Computed values

With MACE-MPA-0 (machine-learned potential), we obtain for Cu8SnSi (space group P4/m) a V/N of 12.9 Å³ per atom.